Calculated properties

Ca2MgS3 (P-3m1) was studied in PET-MAD-S 1.6 (machine-learned potential), where its elastic constant C44 equals 47.33 GPa, its Poisson's ratio (Hill) equals 0.239, its polycrystalline longitudinal sound velocity equals 6.834 km s⁻¹, its S-wave velocity of the polycrystalline material equals 4.004 km s⁻¹ and its Debye temperature from elastic wave velocities equals 477.4 K.
cubic MgYAu₂ (Fm-3m) was studied in r2SCAN, where its elastic constant C44 equals 13.46 GPa, its Poisson's ratio (Hill) equals 0.415, its polycrystalline longitudinal sound velocity equals 3.344 km s⁻¹, its S-wave velocity of the polycrystalline material equals 1.272 km s⁻¹ and its Debye temperature from elastic wave velocities equals 157.1 K.
Within MACE-MPA-0 (machine-learned potential), tetragonal VRu₂Zn (P4/mmm) is found to have an elastic constant C44 of 118.1 GPa, a Poisson's ratio (Hill) of 0.299, a polycrystalline longitudinal sound velocity of 6.177 km s⁻¹, a S-wave velocity of the polycrystalline material of 3.309 km s⁻¹ and a Debye temperature from elastic wave velocities of 460.1 K.
Within PET-OMat-S (machine-learned potential), trigonal NbTa₅C₆ (P-3m1) is found to have an elastic constant C44 of 212.4 GPa, a Poisson's ratio (Hill) of 0.265, a polycrystalline longitudinal sound velocity of 6.440 km s⁻¹, a S-wave velocity of the polycrystalline material of 3.644 km s⁻¹ and a Debye temperature from elastic wave velocities of 538.3 K.
Within PET-OMAD-S (machine-learned potential), rhombohedral Hf₃W₂ (R-3m) is found to have an elastic constant C44 of 44.33 GPa, a Poisson's ratio (Hill) of 0.345, a polycrystalline longitudinal sound velocity of 3.577 km s⁻¹, a S-wave velocity of the polycrystalline material of 1.740 km s⁻¹ and a Debye temperature from elastic wave velocities of 218.8 K.
tetragonal MgIrZn₂ (P4/mmm) was studied in SevenNet-0 (machine-learned potential), where its elastic constant C44 equals 23.83 GPa, its Poisson's ratio (Hill) equals 0.427, its polycrystalline longitudinal sound velocity equals 3.994 km s⁻¹, its S-wave velocity of the polycrystalline material equals 1.427 km s⁻¹ and its Debye temperature from elastic wave velocities equals 196.6 K.
tetragonal LaRuSn (P4/nmm) was studied in PET-OMat-S (machine-learned potential), where its elastic constant C44 equals 11.79 GPa and its Poisson's ratio (Hill) equals 0.320.
tetragonal TaW₂Ti₂ (I4/mmm) was studied in MACE-MPA-0 (machine-learned potential), where its elastic constant C44 equals 33.00 GPa, its Poisson's ratio (Hill) equals 0.329, its polycrystalline longitudinal sound velocity equals 3.771 km s⁻¹, its S-wave velocity of the polycrystalline material equals 1.904 km s⁻¹ and its Debye temperature from elastic wave velocities equals 248.2 K.
Within GFN1-xTB (tight binding), tetragonal ordered Sn₀.₅Ge₀.₂₅Si₀.₂₅ (P-4m2) is found to have an elastic constant C44 of 19.20 GPa, a Poisson's ratio (Hill) of 0.389, a Vickers hardness HV from an empirical formula of 2.391 GPa, a polycrystalline longitudinal sound velocity of 4.156 km s⁻¹, a S-wave velocity of the polycrystalline material of 1.775 km s⁻¹ and a Debye temperature from elastic wave velocities of 196.8 K.
tetragonal Ca₂LaAgF₈ (I4/mmm) was studied in PET-MAD-S 1.6 (machine-learned potential), where its elastic constant C44 equals 33.43 GPa, its Poisson's ratio (Hill) equals 0.299, its polycrystalline longitudinal sound velocity equals 5.270 km s⁻¹, its S-wave velocity of the polycrystalline material equals 2.820 km s⁻¹ and its Debye temperature from elastic wave velocities equals 384.0 K.
Within PET-OMAD-S (machine-learned potential), rhombohedral Pb₄CdS₅ (R-3m) is found to have an elastic constant C44 of 35.54 GPa, a Poisson's ratio (Hill) of 0.324, a polycrystalline longitudinal sound velocity of 3.432 km s⁻¹, a S-wave velocity of the polycrystalline material of 1.752 km s⁻¹ and a Debye temperature from elastic wave velocities of 201.5 K.
tetragonal HfZrPdZn (P4mm) was studied in PET-OMat-S (machine-learned potential), where its elastic constant C44 equals 46.04 GPa, its Poisson's ratio (Hill) equals 0.366, its polycrystalline longitudinal sound velocity equals 4.008 km s⁻¹, its S-wave velocity of the polycrystalline material equals 1.844 km s⁻¹ and its Debye temperature from elastic wave velocities equals 233.9 K.